O'3-NaNiO2 (100) surface [C2/m, No. 12], 5.0 Å thick by PET-OMat-S (machine-learned potential) → surface energy per unit area 1.1 J/m²
Ga2Al3PAs4 [I-4m2], (100) surface, 6.0 Å film by DFT-PBEsol → surface energy per unit area 0.8 J/m²
GaAl2P2N [Imm2], (100) surface, 3.6 Å film by DFT (LDA) (remark: doubtful: it includes the strain energy of another functional's geometry) → surface energy per unit area 0.9 J/m²
tungsten aluminum arsenide WAlAs [I4mm, No. 107], (110) slab, 7.0 Å thick by DFT-PBEsol → surface energy per unit area 2.0 J/m²
Al5PAs3Sb (010) surface [Cm, No. 8], 6.1 Å thick by DFT (LDA) (remark: doubtful: it includes the strain energy of another functional's geometry) → surface energy per unit area 0.9 J/m²
hafnium tantalum carbide HfTa2C3 [P-3m1, No. 164], (10-10) slab, 8.3 Å thick by DFT-PBE → surface energy per unit area 3.7 J/m²
CoFe [C2/m], (100) surface, 16.9 Å film by MEAM (force field) → surface energy per unit area 2.4 J/m²
TiTaAl2 [Pmmm], (110) surface, 9.3 Å film by MACE-MPA-0 (machine-learned potential) → surface energy per unit area 1.7 J/m²
Th2S3-type Ti2O3 (001) surface, 4.1 Å thick by SevenNet-l3i5 (machine-learned potential) → surface energy per unit area 1.4 J/m²
vacancy-ordered double perovskite Cs2WCl6 (111) surface, 18.3 Å thick by DFT-PBEsol (remark: doubtful: it includes the strain energy of another functional's geometry) → surface energy per unit area 0.1 J/m²
hafnium titanium nitride Hf3TiN2 [Amm2, No. 38], (010) slab, 7.5 Å thick by DFT-PBEsol → surface energy per unit area 2.6 J/m²
alpha-AgGaO2 [R-3m], (10-10) surface, 5.2 Å film by DFT-PBEsol → surface energy per unit area 1.2 J/m²